Computed values

In2SeSn (space group I-42d), (110) face
functional: r2SCAN+rVV10
ionization energy: 4.74 eV

As2O6Sr (space group P-31m), (10-11) face
functional: DFT (r2SCAN)
ionization energy: 7.16 eV